Relaxed structures from a DFT study of interstitial H near the interface of SiO2 on Si(001)

They can include metastable forms and reference structures, such as a clean host or a free molecule. Learned potentials proposed many of the starting structures, and made any amorphous part.

A periodic cell (H7O86Si166, net moment 1 μB), relaxed in r2SCAN:
259
Lattice="12.1738 0 0 0 12.1738 0 -0.3008 0.1299 29.8115" pbc="T T T"
O 0.981 8.331 -0.002
O 5.989 6.077 0.099
Si 9.374 11.255 0.109
O 3.824 1.392 0.209
Si 2.477 8.953 0.399
Si 2.273 0.929 0.537
O 10.432 10.094 0.476
Si 4.5 5.558 0.633
Si 11.743 7.683 0.631
Si 7.129 10.572 0.627
Si 5.302 1.925 0.697
Si 11.922 3.914 0.728
Si 7.474 6.625 0.674
Si 9.573 3.289 0.89
O 9.893 0.31 1.011
Si 2.336 10.986 1.677
Si 3.533 7.345 1.82
Si 6.127 0.084 1.923
Si 1.128 2.44 1.947
Si 7.216 8.596 1.933
Si 10.922 9.437 1.921
Si 8.427 4.97 2.033
Si 12.115 5.872 1.981
Si 4.834 3.742 2.067
Si 9.675 1.401 2.216
Si 4.185 11.566 3.144
Si 5.338 8.015 3.24
Si 0.529 10.423 3.162
Si 2.931 3.147 3.313
Si 1.779 6.646 3.256
Si 9.054 9.099 3.329
Si 7.818 0.694 3.433
Si 11.594 1.789 3.448
Si 6.655 4.289 3.408
Si 10.261 5.56 3.385
Si 1.137 8.555 4.54
Si 3.557 1.226 4.561
Si 6.003 6.184 4.64
Si 4.762 9.81 4.627
Si 10.887 3.685 4.693
Si 2.377 4.925 4.721
Si 8.455 10.967 4.668
Si -0.036 12.116 4.722
Si 7.215 2.487 4.787
Si 9.663 7.348 4.758
Si 1.791 0.616 6.018
Si 5.342 1.841 6.02
Si 0.532 4.315 6.045
Si 4.213 5.536 6.039
Si 11.533 7.977 6.017
Si 2.941 9.162 5.972
Si 6.606 10.375 6.008
Si 10.273 11.562 6.047
Si 9.074 3.079 6.078
Si 7.811 6.742 6.057
Si 9.678 1.235 7.398
Si 1.154 2.464 7.367
Si 4.785 3.684 7.382
Si 8.437 4.91 7.412
Si -0.064 6.143 7.391
Si 3.577 7.361 7.38
Si 7.212 8.565 7.406
Si 10.89 9.76 7.418
Si 2.368 10.971 7.38
Si 5.997 12.201 7.377
Si 7.83 0.646 8.736
Si 11.504 1.867 8.74
Si 2.966 3.087 8.742
Si 10.277 5.53 8.747
Si 1.762 6.734 8.749
Si 4.184 11.576 8.745
Si 6.608 4.281 8.76
Si 5.398 7.946 8.77
Si 9.048 9.151 8.767
Si 0.542 10.396 8.759
Si -0.065 0.06 10.108
Si 3.575 1.249 10.086
Si 7.24 2.469 10.118
Si 10.904 3.701 10.105
Si 2.379 4.909 10.116
Si 5.994 6.101 10.138
Si 9.639 7.313 10.132
Si 1.134 8.553 10.102
Si 4.793 9.773 10.121
Si 8.44 11.001 10.098
Si 5.397 1.855 11.449
Si 10.267 11.633 11.444
Si 1.761 0.657 11.469
Si 9.069 3.118 11.47
Si 0.57 4.288 11.473
Si 4.176 5.505 11.529
Si 7.822 6.687 11.514
Si 11.476 7.934 11.455
Si 2.963 9.138 11.457
Si 6.617 10.404 11.467
Si 6.006 0.062 12.832
Si 9.685 1.301 12.809
Si -0.054 6.112 12.812
Si 7.196 8.556 12.795
Si 10.838 9.778 12.763
Si 2.34 10.965 12.775
Si 1.205 2.48 12.868
Si 4.808 3.645 12.857
Si 8.451 4.876 12.932
Si 3.549 7.351 12.881
Si 8.997 9.212 14.123
Si 0.506 10.32 14.094
Si 4.15 11.565 14.135
Si 7.841 0.767 14.165
Si 11.524 1.876 14.175
Si 10.349 5.518 14.22
Si 1.715 6.713 14.244
Si 5.4 7.99 14.201
Si 3.043 3.019 14.288
Si 6.581 4.229 14.285
Si 9.768 7.45 15.416
Si 8.38 11.083 15.436
Si -0.085 12.15 15.416
Si 5.943 6.138 15.506
Si 3.602 1.115 15.634
Si 10.97 3.664 15.597
Si 2.44 4.898 15.581
Si 1.041 8.549 15.577
Si 4.785 9.802 15.564
Si 7.172 2.417 15.76
Si 10.288 11.457 16.725
Si 1.787 0.112 16.809
Si 8.973 3.562 16.841
Si 2.839 9.362 16.827
Si 6.454 10.956 16.781
Si 0.658 4.31 16.934
O 8.622 5.175 16.876
Si 11.233 8.481 16.92
Si 5.555 1.073 17.006
Si 4.215 5.564 16.981
Si 7.427 6.215 17.278
O 10.732 9.983 17.288
O 2.329 10.83 17.331
O 0.3 5.754 17.597
H 4.676 4.324 17.675
O 7.922 7.694 17.818
H 10.044 0.19 17.88
O 1.27 0.777 18.203
O 1.056 3.365 18.208
O 3.1 8.447 18.178
O 6.907 10.196 18.183
O 9.204 3.189 18.422
H 6.735 5.575 18.42
O 11.356 7.868 18.429
Si 4.165 7.298 18.635
Si 7.074 8.702 18.78
Si 11.688 6.36 18.869
O 5.593 8.047 18.888
Si 1.597 2.1 19.054
O 10.325 5.541 19.105
Si 4.625 1.364 19.21
O 3.208 2.197 19.248
Si 9.665 4.17 19.634
O 4.353 12.036 19.807
O 3.754 6.73 20.122
O 5.633 2.158 20.206
O 0.458 6.33 20.164
O 7.857 8.812 20.186
O 0.803 1.973 20.461
O 10.781 3.402 20.472
O 8.393 4.599 20.504
H 2.16 11 20.565
O 6.072 5.708 20.848
Si 3.482 11.396 21.043
O 10.598 0.869 21.139
O 8.009 1.479 21.083
H 2.421 7.978 21.076
O 8.72 11.148 21.11
Si 11.549 2.191 21.184
Si 4.701 6.359 21.405
Si 6.557 2.027 21.527
Si 8.143 9.693 21.517
Si 9.115 0.439 21.646
Si 7.261 4.91 21.586
Si 0.573 6.922 21.661
O 4.236 10.11 21.673
O 1.767 8.001 21.782
O 11.357 7.638 22.053
O 3.343 0.352 22.2
O 6.72 3.502 22.178
O 5.06 7.705 22.209
O 3.973 5.25 22.325
O 6.748 9.801 22.312
O 9.231 9.028 22.488
O 5.864 1.05 22.629
O 0.793 5.647 22.635
Si 5.252 9.263 22.589
O 11.78 2.653 22.717
O 7.771 5.84 22.809
Si 4.339 1.13 23.203
O 3.912 2.683 23.16
O 9.978 4.581 23.193
Si 10.421 8.236 23.211
O 9.028 0.516 23.263
Si 3.874 4.229 23.58
Si 11 3.511 23.847
Si 8.975 5.657 23.875
O 9.761 7.045 24.101
Si 1.081 5.291 24.177
O 11.305 9.157 24.214
O 5 9.442 24.188
O 2.456 4.477 24.302
O 11.302 0.242 24.456
Si 9.848 0.93 24.584
O 4.251 0.45 24.676
O 10.086 2.521 24.734
O -0.094 4.318 24.74
O 5.049 4.518 24.664
O 1.149 6.661 25.016
O 1.702 11.998 24.956
O 4.813 7.058 25.122
O 8.433 5.109 25.285
Si 5.446 8.511 25.443
O 7.073 8.492 25.594
Si 0.227 12.164 25.601
Si 4.957 5.624 25.845
Si 11.191 9.382 25.825
Si 3.092 12.277 25.754
O 9.067 0.444 25.889
O 9.598 9.428 26.084
O -0.237 10.755 26.295
Si 1.13 7.375 26.464
O 2.274 8.521 26.487
O 0.322 1.324 26.559
O 11.877 8.137 26.623
Si 8.083 9.263 26.61
O 2.918 1.396 26.725
Si 7.764 5.072 26.747
O 6.297 5.748 26.729
O 3.316 11.005 26.721
O 3.691 5.255 26.76
O 7.463 10.748 26.81
O 4.83 8.978 26.871
O 7.461 3.551 27.182
Si 3.333 9.478 27.245
Si 8.283 12.093 27.179
Si 1.567 1.932 27.451
O 1.763 3.553 27.607
O 1.396 6.21 27.578
O 7.274 1.033 27.753
Si 2.49 5.01 27.803
O 8.737 5.868 27.774
O 8.181 8.469 28.012
Si 7.291 2.513 28.4
O 9.332 11.731 28.355
Si 8.748 7.156 28.793
O 3.028 9.381 28.834
O 1.279 1.217 28.879
H -0.15 4.282 29.131
O 5.899 2.612 29.239
H 6.041 10.484 29.195
O 8.569 2.794 29.344
O 3.171 5.161 29.268
O 10.28 7.428 29.319

A periodic cell (H7O86Si166, charge -1), relaxed in r2SCAN:
259
Lattice="12.1738 0 0 0 12.1738 0 -0.3008 0.1299 29.8115" pbc="T T T"
O 0.977 8.321 0.004
O 5.984 6.069 0.105
Si 9.377 11.25 0.102
O 3.829 1.38 0.21
Si 2.473 8.942 0.407
Si 2.277 0.92 0.544
O 10.439 10.098 0.484
Si 4.494 5.552 0.642
Si 11.738 7.676 0.64
Si 7.133 10.563 0.628
Si 5.307 1.915 0.702
Si 11.928 3.905 0.741
Si 7.47 6.621 0.678
Si 9.578 3.287 0.899
O 9.887 0.32 0.988
Si 2.34 10.975 1.684
Si 3.531 7.336 1.833
Si 6.132 0.073 1.929
Si 7.216 8.589 1.939
Si 10.923 9.432 1.929
Si 1.134 2.427 1.958
Si 8.429 4.967 2.038
Si 12.116 5.865 1.99
Si 4.835 3.731 2.07
Si 9.679 1.39 2.216
Si 5.34 8.003 3.249
Si 0.534 10.406 3.173
Si 4.191 11.552 3.153
Si 2.938 3.13 3.325
Si 1.779 6.63 3.271
Si 9.057 9.083 3.336
Si 7.827 0.677 3.436
Si 6.659 4.276 3.413
Si 10.263 5.543 3.397
Si 11.598 1.768 3.453
Si 3.565 1.21 4.574
Si 6.006 6.169 4.649
Si 1.141 8.538 4.556
Si 4.767 9.796 4.639
Si 10.893 3.663 4.704
Si 2.378 4.904 4.736
Si 8.462 10.95 4.676
Si -0.03 12.098 4.734
Si 7.226 2.47 4.79
Si 9.666 7.333 4.768
Si 1.8 0.595 6.032
Si 5.358 1.819 6.029
Si 4.217 5.517 6.05
Si 11.536 7.954 6.031
Si 2.947 9.146 5.986
Si 6.615 10.354 6.019
Si 9.082 3.055 6.091
Si 0.535 4.286 6.065
Si 7.815 6.721 6.068
Si 10.28 11.539 6.059
Si 9.682 1.207 7.413
Si 1.156 2.432 7.391
Si 4.803 3.662 7.387
Si 8.446 4.888 7.424
Si -0.062 6.119 7.407
Si 3.58 7.342 7.391
Si 7.218 8.543 7.419
Si 10.896 9.738 7.433
Si 2.378 10.954 7.4
Si 6.011 12.177 7.39
Si 2.987 3.059 8.742
Si 7.841 0.612 8.76
Si 11.503 1.821 8.769
Si 6.623 4.255 8.774
Si 10.283 5.501 8.769
Si 1.764 6.716 8.762
Si 5.403 7.92 8.781
Si 9.056 9.122 8.783
Si 0.55 10.374 8.774
Si 4.203 11.553 8.763
Si 3.596 1.23 10.101
Si 7.25 2.439 10.134
Si 10.903 3.662 10.122
Si 2.408 4.885 10.104
Si 6.016 6.081 10.149
Si 1.135 8.536 10.122
Si 4.802 9.74 10.14
Si 8.447 10.961 10.127
Si 9.652 7.29 10.155
Si -0.075 12.184 10.152
Si 0.604 4.244 11.441
Si 1.775 0.634 11.47
Si 5.412 1.836 11.479
Si 9.074 3.064 11.5
Si 4.199 5.477 11.527
Si 7.839 6.665 11.539
Si 11.486 7.914 11.489
Si 2.965 9.121 11.474
Si 6.626 10.352 11.495
Si 10.259 11.557 11.51
Si 0.011 6.063 12.769
Si 2.327 10.951 12.791
Si 6.012 12.189 12.837
Si 9.684 1.24 12.851
Si 1.217 2.455 12.859
Si 4.843 3.644 12.886
Si 8.475 4.852 12.939
Si 3.582 7.327 12.874
Si 7.227 8.525 12.857
Si 10.806 9.699 12.877
Si 10.443 5.418 14.148
Si 0.498 10.333 14.138
Si 4.143 11.552 14.14
Si 7.823 0.682 14.195
Si 11.547 1.859 14.173
Si 1.763 6.672 14.219
Si 5.406 7.964 14.227
Si 3.046 3.016 14.282
Si 6.625 4.217 14.327
Si 8.972 9.11 14.311
Si 9.896 7.234 15.499
Si 1.136 8.527 15.521
Si -0.118 12.17 15.477
Si 3.587 1.119 15.621
Si 10.866 3.579 15.607
Si 2.429 4.875 15.605
Si 5.943 6.117 15.556
Si 4.817 9.81 15.575
Si 8.385 11.071 15.592
Si 7.239 2.391 15.74
O 9.002 6.259 16.508
Si 1.788 0.102 16.808
Si 2.871 9.356 16.809
Si 6.384 11.061 16.841
Si 0.583 4.254 16.879
Si 11.375 8.443 16.86
Si 10.303 11.488 16.872
Si 5.532 1.156 16.972
Si 9.271 2.425 16.951
Si 4.215 5.55 17.023
O 10.833 9.932 17.113
Si 7.561 6.568 17.16
O 2.329 10.811 17.306
O 0.209 5.677 17.584
O 7.68 8.146 17.616
H 4.702 4.343 17.755
O 1.036 3.312 18.139
O 1.328 0.729 18.242
O 3.064 8.44 18.176
O 8.96 3.425 18.279
H 10.199 11.993 18.257
H 7.33 5.724 18.351
O 11.453 7.88 18.402
O 6.597 10.424 18.366
Si 4.115 7.296 18.66
Si 11.643 6.348 18.845
Si 6.893 8.9 18.805
Si 1.588 2.099 19.035
O 5.517 8.064 18.996
O 10.218 5.651 19.11
Si 4.603 1.407 19.189
O 3.191 2.249 19.264
Si 9.553 4.237 19.518
O 4.317 12.083 19.801
O 3.681 6.713 20.142
O 5.611 2.183 20.205
O 10.712 3.379 20.238
O 0.401 6.263 20.155
O 7.789 8.884 20.152
O 0.762 2.004 20.428
O 8.377 4.6 20.549
H 2.158 10.988 20.576
O 6.028 5.718 20.821
H 2.379 7.957 21.037
Si 3.475 11.415 21.034
O 10.554 0.895 21.101
O 7.987 1.539 21.104
Si 11.473 2.243 21.068
O 8.647 11.196 21.093
Si 4.664 6.362 21.403
Si 6.522 2.06 21.529
Si 8.117 9.726 21.495
Si 9.082 0.473 21.629
Si 7.214 4.929 21.58
Si 0.542 6.896 21.629
O 1.69 8.028 21.707
O 4.266 10.144 21.66
O 11.323 7.575 22.073
O 3.324 0.349 22.214
O 6.657 3.533 22.193
O 5.018 7.713 22.206
O 3.968 5.255 22.353
O 9.262 9.072 22.405
O 6.757 9.77 22.359
O 5.845 1.064 22.628
O 11.671 2.755 22.593
O 0.836 5.647 22.617
Si 5.242 9.267 22.587
O 7.689 5.874 22.814
Si 4.324 1.129 23.207
O 3.89 2.681 23.184
O 9.93 4.667 23.185
Si 10.392 8.249 23.185
O 9.023 0.505 23.252
Si 3.865 4.227 23.599
Si 10.943 3.563 23.782
Si 8.903 5.713 23.868
O 9.66 7.118 24.098
Si 1.074 5.287 24.162
O 11.287 9.164 24.19
O 4.973 9.442 24.188
O 2.447 4.476 24.327
O 11.313 0.299 24.436
Si 9.843 0.958 24.557
O 4.248 0.447 24.685
O 10.045 2.556 24.671
O -0.119 4.315 24.687
O 5.035 4.511 24.692
O 1.122 6.651 25.017
O 1.697 12.013 24.954
O 4.808 7.058 25.124
O 8.387 5.145 25.282
Si 5.431 8.515 25.441
O 7.058 8.501 25.598
Si 0.219 12.185 25.589
Si 11.178 9.391 25.799
Si 3.086 12.279 25.758
O 9.093 0.467 25.884
Si 4.941 5.629 25.86
O 9.587 9.435 26.071
O -0.258 10.771 26.262
Si 1.111 7.373 26.459
O 2.263 8.512 26.485
O 0.317 1.33 26.568
O 11.865 8.152 26.608
Si 8.076 9.274 26.604
O 2.915 1.396 26.733
O 3.292 11.002 26.725
Si 7.742 5.089 26.753
O 3.668 5.278 26.771
O 6.27 5.753 26.76
O 7.468 10.767 26.791
O 4.816 8.981 26.87
O 7.459 3.563 27.187
Si 3.317 9.474 27.246
Si 8.301 12.103 27.166
Si 1.563 1.933 27.459
O 1.755 3.555 27.614
O 1.369 6.212 27.583
O 7.295 1.042 27.747
Si 2.47 5.018 27.812
O 8.727 5.884 27.77
O 8.181 8.484 28.011
O 9.339 11.717 28.345
Si 7.299 2.519 28.403
Si 8.74 7.167 28.794
O 3.016 9.37 28.835
O 1.281 1.214 28.886
H -0.147 4.272 29.143
O 5.907 2.601 29.242
H 6.046 10.475 29.196
O 8.577 2.804 29.344
O 3.156 5.167 29.276
O 10.272 7.43 29.324

A periodic cell (H7O86Si166, charge -1), relaxed in r2SCAN:
259
Lattice="12.1738 0 0 0 12.1738 0 -0.3008 0.1299 29.8115" pbc="T T T"
O 0.982 8.323 0.002
O 5.989 6.069 0.105
Si 9.376 11.249 0.113
O 3.828 1.381 0.216
Si 2.478 8.946 0.406
Si 2.276 0.922 0.547
O 10.438 10.093 0.485
Si 4.498 5.553 0.64
Si 11.742 7.676 0.636
Si 7.132 10.563 0.633
Si 5.305 1.915 0.709
Si 11.926 3.905 0.739
Si 7.474 6.62 0.68
Si 9.578 3.285 0.9
O 9.891 0.312 1.004
Si 2.34 10.976 1.684
Si 3.534 7.337 1.83
Si 6.131 0.074 1.932
Si 7.218 8.588 1.941
Si 10.926 9.429 1.929
Si 1.133 2.429 1.958
Si 8.43 4.966 2.039
Si 12.117 5.866 1.986
Si 4.835 3.735 2.072
Si 9.678 1.392 2.222
Si 5.34 8.003 3.249
Si 0.534 10.408 3.171
Si 4.191 11.552 3.153
Si 2.937 3.134 3.323
Si 1.781 6.634 3.266
Si 9.059 9.085 3.335
Si 7.825 0.681 3.44
Si 6.659 4.279 3.413
Si 10.265 5.548 3.394
Si 11.598 1.773 3.455
Si 3.565 1.213 4.569
Si 1.141 8.54 4.552
Si 4.767 9.796 4.638
Si 10.894 3.669 4.701
Si 2.379 4.909 4.732
Si 6.008 6.171 4.65
Si 8.463 10.952 4.674
Si -0.03 12.1 4.729
Si 7.224 2.476 4.792
Si 9.667 7.335 4.768
Si 1.799 0.6 6.024
Si 5.354 1.824 6.027
Si 4.217 5.519 6.048
Si 11.537 7.959 6.029
Si 2.946 9.148 5.984
Si 6.617 10.354 6.014
Si 9.083 3.062 6.087
Si 0.537 4.293 6.06
Si 7.816 6.725 6.069
Si 10.281 11.543 6.054
Si 9.688 1.215 7.405
Si 1.161 2.439 7.381
Si 4.798 3.665 7.39
Si 8.447 4.893 7.424
Si -0.061 6.123 7.403
Si 3.581 7.343 7.388
Si 7.219 8.548 7.421
Si 10.896 9.743 7.429
Si 2.375 10.96 7.391
Si 6.013 12.179 7.379
Si 7.845 0.616 8.742
Si 2.981 3.061 8.747
Si 4.203 11.557 8.748
Si 11.511 1.835 8.757
Si 6.622 4.257 8.771
Si 10.285 5.508 8.767
Si 1.765 6.718 8.758
Si 5.4 7.923 8.78
Si 9.059 9.127 8.785
Si 0.546 10.388 8.768
Si 3.603 1.226 10.093
Si 7.255 2.436 10.12
Si 10.909 3.669 10.116
Si 2.397 4.888 10.111
Si 6.012 6.081 10.146
Si 1.137 8.546 10.104
Si 4.794 9.75 10.129
Si 8.452 10.976 10.117
Si -0.072 12.206 10.143
Si 9.655 7.293 10.157
Si 1.787 0.627 11.464
Si 5.424 1.827 11.466
Si 9.081 3.059 11.481
Si 0.589 4.261 11.461
Si 4.194 5.473 11.525
Si 7.835 6.662 11.536
Si 11.494 7.942 11.476
Si 2.955 9.13 11.465
Si 6.622 10.367 11.469
Si 10.259 11.599 11.5
Si 1.245 2.454 12.844
Si 0.013 6.107 12.783
Si 7.221 8.543 12.819
Si 10.819 9.747 12.841
Si 2.307 10.942 12.805
Si 6.013 12.186 12.836
Si 9.666 1.261 12.873
Si 4.864 3.634 12.87
Si 8.471 4.826 12.918
Si 3.574 7.334 12.854
Si 10.402 5.491 14.127
Si 4.138 11.532 14.129
Si 7.794 0.695 14.224
Si 11.583 1.831 14.151
Si 1.781 6.687 14.238
Si 5.408 7.962 14.184
Si 8.977 9.183 14.225
Si 0.477 10.328 14.173
Si 3.081 2.998 14.269
Si 6.639 4.196 14.323
Si 9.73 7.303 15.444
Si 11.173 3.716 15.47
Si 6.07 6.157 15.506
Si 11.993 12.156 15.527
Si 3.531 1.075 15.61
Si 2.614 4.907 15.581
Si 1.064 8.495 15.568
Si 4.781 9.772 15.556
Si 8.355 11.062 15.594
Si 7.088 2.341 15.799
O 9.93 3.423 16.464
Si 1.746 0.078 16.819
Si 7.94 6.709 16.765
Si 2.836 9.333 16.81
Si 6.354 10.992 16.838
Si 0.808 4.332 16.871
Si 11.246 8.402 16.858
Si 10.217 11.504 16.941
Si 5.437 1.057 16.979
Si 4.392 5.572 17.005
O 10.792 9.919 17.104
Si 9.045 2.201 17.155
O 2.314 10.795 17.314
H 8.086 5.533 17.65
O 0.426 5.747 17.589
H 4.855 4.349 17.729
O 7.814 8.084 17.669
O 1.081 3.318 18.125
O 3.108 8.42 18.165
O 1.331 0.731 18.256
O 6.644 10.352 18.346
O 11.254 7.749 18.368
H 10.171 11.848 18.38
O 8.761 2.995 18.613
Si 4.176 7.288 18.639
O 10.274 5.294 18.738
Si 11.591 6.222 18.757
Si 6.971 8.835 18.807
Si 1.603 2.102 19.043
O 5.581 8.027 18.989
Si 4.595 1.363 19.203
O 3.203 2.238 19.292
Si 9.524 4.083 19.515
O 4.295 12.048 19.825
O 3.711 6.704 20.115
O 5.637 2.132 20.188
O 0.16 6.144 20.178
O 7.835 8.855 20.176
O 0.77 2.022 20.431
O 10.692 3.37 20.361
O 8.462 4.783 20.507
H 2.098 11.037 20.618
O 6.062 5.745 20.806
H 2.329 7.787 20.885
O 8.014 1.491 21.116
Si 11.5 2.226 21.125
O 8.708 11.16 21.125
Si 3.435 11.416 21.063
O 10.597 0.868 21.152
Si 4.689 6.368 21.385
Si 6.557 2.05 21.508
Si 7.269 4.97 21.545
O 1.606 7.988 21.493
Si 8.109 9.715 21.518
Si 0.44 6.88 21.581
Si 9.115 0.445 21.657
O 4.182 10.122 21.692
O 6.737 3.544 22.107
O 11.276 7.628 22.07
O 3.336 0.366 22.233
O 5.021 7.716 22.201
O 3.989 5.254 22.323
O 6.704 9.825 22.3
O 9.173 9.046 22.516
O 5.863 1.105 22.643
O 0.793 5.685 22.618
Si 5.215 9.274 22.58
O 11.729 2.727 22.65
O 7.714 5.876 22.821
Si 4.34 1.152 23.215
O 3.889 2.698 23.185
O 9.937 4.629 23.194
Si 10.365 8.248 23.227
O 9.033 0.503 23.279
Si 3.867 4.247 23.582
Si 10.971 3.552 23.81
Si 8.921 5.686 23.879
O 9.7 7.075 24.138
Si 1.067 5.322 24.155
O 11.275 9.167 24.215
O 4.983 9.444 24.188
O 2.448 4.519 24.296
O 11.322 0.28 24.451
Si 9.859 0.951 24.58
O 4.264 0.469 24.694
O 10.079 2.546 24.707
O -0.11 4.344 24.706
O 5.039 4.525 24.676
O 1.131 6.682 25.014
O 1.713 12.011 24.966
O 4.808 7.065 25.126
O 8.388 5.114 25.285
Si 5.439 8.52 25.441
O 7.066 8.505 25.599
Si 0.234 12.181 25.6
Si 3.102 0.116 25.765
Si 11.182 9.396 25.824
O 9.101 0.466 25.904
Si 4.945 5.632 25.853
O 9.593 9.441 26.102
O -0.241 10.771 26.284
Si 1.121 7.387 26.464
O 2.27 8.53 26.489
O 0.326 1.333 26.57
O 11.872 8.156 26.628
Si 8.076 9.275 26.615
O 2.924 1.406 26.74
O 3.317 11.015 26.733
Si 7.743 5.083 26.755
O 3.675 5.269 26.763
O 6.275 5.756 26.753
O 7.466 10.766 26.802
O 4.827 8.985 26.873
O 7.45 3.562 27.198
Si 3.33 9.485 27.25
Si 8.299 12.103 27.177
Si 1.569 1.939 27.463
O 1.756 3.56 27.617
O 1.383 6.22 27.579
O 7.288 1.04 27.754
Si 2.478 5.021 27.808
O 8.728 5.882 27.769
O 8.171 8.48 28.02
Si 7.295 2.516 28.41
O 9.336 11.721 28.358
Si 8.741 7.163 28.796
O 3.027 9.378 28.839
O 1.283 1.219 28.889
H -0.149 4.271 29.141
H 6.046 10.477 29.2
O 5.904 2.601 29.25
O 8.576 2.796 29.349
O 3.164 5.17 29.271
O 10.275 7.43 29.321
